DFT results

Crystal	System	Theory	In 5s share of the orbital emptied by vertical ionization [%]	In 5p share of the orbital emptied by vertical ionization [%]	H 1s share of the orbital emptied by vertical ionization [%]	F 2p share of the orbital emptied by vertical ionization [%]	Share of the orbital emptied by vertical ionization that lies outside the free atoms' occupied shells [%]	Root-mean-square radius of the orbital emptied by vertical ionization [Å]
gaseous InHF	name: fluorohydridoindium	ωB97M-V//ωB97X-D3(BJ)	35	31	19	8	7	1.8